Calculated properties

1. PdFePt3Ni3 (P-4m2): PET-OMat-S (machine-learned potential) shear modulus (Hill average) 77.16 GPa, Young's modulus (Hill average) 204.2 GPa, elastic constant C11 256.2 GPa, elastic constant C12 169.7 GPa, elastic constant C13 153.2 GPa, elastic constant C33 269.4 GPa
2. tetragonal GeMg$_4$Sn (P4/mmm): SevenNet-l3i5 (machine-learned potential) shear modulus (Hill average) 15.56 GPa, Young's modulus (Hill average) 41.91 GPa, elastic constant C11 66.71 GPa, elastic constant C12 32.95 GPa, elastic constant C13 37.14 GPa, elastic constant C33 63.17 GPa
3. trigonal AlGaPSb (P3m1): MACE-MPA-0 (machine-learned potential) shear modulus (Hill average) 30.88 GPa, Young's modulus (Hill average) 80.61 GPa, elastic constant C11 106.5 GPa, elastic constant C12 47.79 GPa, elastic constant C13 46.15 GPa, elastic constant C33 128.9 GPa
4. tetragonal InNaS (P4/mmm): SevenNet-0 (machine-learned potential) shear modulus (Hill average) 9.05 GPa, Young's modulus (Hill average) 23.10 GPa, elastic constant C11 30.56 GPa, elastic constant C12 17.14 GPa, elastic constant C13 -2.77 GPa, elastic constant C33 73.41 GPa
5. orthorhombic CoHfNiSi$_2$ (F222), F222 atomic arrangement: PET-OMat-S (machine-learned potential) shear modulus (Hill average) 78.39 GPa, Young's modulus (Hill average) 205.2 GPa, highest zone-centre vibration of the computed cell 504.4 cm⁻¹, energy relative to the I-4m2 order -3.541 meV/atom
6. trigonal C$_2$SiTi (P3m1): PET-OMAD-S (machine-learned potential) shear modulus (Hill average) 79.62 GPa, Young's modulus (Hill average) 208.3 GPa, elastic constant C11 321.6 GPa, elastic constant C12 112.3 GPa, elastic constant C13 107.7 GPa, elastic constant C33 332.8 GPa
7. orthorhombic As$_2$GaIn$_2$Sb (Imm2): GGA-PBEsol (remark: doubtful) shear modulus (Hill average) 27.37 GPa, Young's modulus (Hill average) 70.33 GPa, Poisson's ratio (Hill average) 0.285, Vickers hardness (empirical estimate) 4.134 GPa, longitudinal speed of sound in a polycrystal 4.034 km/s, transverse speed of sound in a polycrystal 2.213 km/s
8. monoclinic C$_4$LaZr (C2/m): SevenNet-0 (machine-learned potential) (remark: doubtful: it relaxed to a cell whose proportions differ from the given one's by over 8%) shear modulus (Hill average) 40.36 GPa, Young's modulus (Hill average) 109.3 GPa, Poisson's ratio (Hill average) 0.354, longitudinal speed of sound in a polycrystal 5.681 km/s, transverse speed of sound in a polycrystal 2.698 km/s, elastic Debye temperature 376.0 K
9. Mo2PtAg (Pmm2): EAM (force field) shear modulus (Hill average) 31.94 GPa, Young's modulus (Hill average) 88.99 GPa
10. tetragonal O$_3$W (P4/nmm): PET-OMAD-S (machine-learned potential) shear modulus (Hill average) 94.45 GPa, Young's modulus (Hill average) 239.7 GPa, elastic constant C11 332.8 GPa, elastic constant C12 194.1 GPa, elastic constant C13 93.27 GPa, elastic constant C33 212.1 GPa
11. hexagonal AlHf$_4$N$_3$ (P6$_3$/mmc): MACE-MPA-0 (machine-learned potential) shear modulus (Hill average) 112.1 GPa, Young's modulus (Hill average) 282.4 GPa, elastic constant C11 342.1 GPa, elastic constant C12 118.6 GPa, elastic constant C13 138.0 GPa, elastic constant C33 294.0 GPa
12. orthorhombic Ge$_3$SSe$_2$ (Immm): GGA-PBEsol shear modulus (Hill average) 50.51 GPa, Young's modulus (Hill average) 122.2 GPa, Poisson's ratio (Hill average) 0.210, longitudinal speed of sound in a polycrystal 5.091 km/s, transverse speed of sound in a polycrystal 3.086 km/s, elastic Debye temperature 366.4 K
13. ilmenite-type GeMgO$_3$ (R$\bar{3}$): r2SCAN+rVV10 shear modulus (Hill average) 109.9 GPa, Young's modulus (Hill average) 276.9 GPa, elastic constant C11 388.0 GPa, elastic constant C12 147.7 GPa, elastic constant C13 90.48 GPa
14. YInN2 (P3m1): GGA-PBEsol shear modulus (Hill average) 34.45 GPa, Young's modulus (Hill average) 93.73 GPa, elastic constant C11 187.8 GPa, elastic constant C12 106.8 GPa, elastic constant C13 97.52 GPa
15. monoclinic Ge$_2$HfSi$_6$Ti$_3$ (P2): MACE-MPA-0 (machine-learned potential) shear modulus (Hill average) 93.94 GPa, Young's modulus (Hill average) 232.9 GPa
16. monoclinic Mo$_5$W$_3$ (C2/m): PET-OMAD-S (machine-learned potential) shear modulus (Hill average) 102.9 GPa, Young's modulus (Hill average) 274.2 GPa
17. hexagonal SeTeW (P$\bar{6}$m2): SevenNet-l3i5+D3(BJ) (machine-learned potential) shear modulus (Hill average) 18.88 GPa, Young's modulus (Hill average) 50.15 GPa, elastic constant C11 126.5 GPa, elastic constant C12 66.51 GPa, elastic constant C13 18.10 GPa, elastic constant C33 50.33 GPa
18. monoclinic As$_2$Nb$_3$P$_2$Ta (Cm): GGA-PBE (remark: doubtful) shear modulus (Hill average) 94.37 GPa, Young's modulus (Hill average) 240.4 GPa, Poisson's ratio (Hill average) 0.274, longitudinal speed of sound in a polycrystal 6.047 km/s, transverse speed of sound in a polycrystal 3.376 km/s, elastic Debye temperature 436.6 K
19. orthorhombic MoSe$_9$W$_2$ (Cmmm): PET-OMAD-S (machine-learned potential) shear modulus (Hill average) 24.55 GPa, Young's modulus (Hill average) 64.92 GPa, Poisson's ratio (Hill average) 0.322, longitudinal speed of sound in a polycrystal 4.252 km/s, transverse speed of sound in a polycrystal 2.179 km/s, elastic Debye temperature 230.3 K
20. tetragonal O$_6$SnSrZr$_2$ (P4/mmm): GGA-PBE shear modulus (Hill average) 78.62 GPa, Young's modulus (Hill average) 201.7 GPa, elastic constant C11 299.6 GPa, elastic constant C12 83.38 GPa, elastic constant C13 80.99 GPa
21. rhombohedral O$_6$RuTiV$_2$ (R3): MACE-MPA-0 (machine-learned potential) shear modulus (Hill average) 60.77 GPa, Young's modulus (Hill average) 166.7 GPa, elastic constant C11 291.8 GPa, elastic constant C12 180.7 GPa, elastic constant C13 180.9 GPa, elastic constant C33 276.5 GPa
22. Ru3CoGeSi3 (Pm): PET-OMat-S (machine-learned potential) shear modulus (Hill average) 93.13 GPa, Young's modulus (Hill average) 241.2 GPa, Poisson's ratio (Hill average) 0.295, longitudinal speed of sound in a polycrystal 6.351 km/s, transverse speed of sound in a polycrystal 3.423 km/s, elastic Debye temperature 477.1 K
23. rhombohedral Al$_2$Cu$_4$Ni (R3m): PET-OMat-S (machine-learned potential) shear modulus (Hill average) 44.23 GPa, Young's modulus (Hill average) 118.9 GPa, elastic constant C11 186.3 GPa, elastic constant C12 94.93 GPa, elastic constant C13 84.46 GPa, elastic constant C33 247.2 GPa
24. orthorhombic CsGaSeTe (Fmmm): PET-OMAD-S (machine-learned potential) shear modulus (Hill average) 11.40 GPa, Young's modulus (Hill average) 28.77 GPa, Poisson's ratio (Hill average) 0.262, longitudinal speed of sound in a polycrystal 2.608 km/s, transverse speed of sound in a polycrystal 1.482 km/s, elastic Debye temperature 153.4 K